Cu_Ti in TiSi(210) (Si/Ti-terminated, site depth 5.1 Å), axes b < c < a
functional: rev-vdW-DF2
signed vertical distance of Cu above the clean slab's top atoms: -5.20 Å
off-site displacement of Cu: 0.13 Å
nearest Cu–Si separation: 2.44 Å
Cu Bader charge: -0.01 e
largest host-lattice atomic displacement u_max: 0.06 Å

TiN(100) with Cu in place of one N atom 2.1 Å below the surface
functional: rev-vdW-DF2
signed vertical distance of Cu above the clean slab's top atoms: -1.95 Å
off-site displacement of Cu: 0.19 Å
nearest Cu–Ti separation: 2.25 Å
Cu Bader charge: -1.03 e
largest host-lattice atomic displacement u_max: 0.46 Å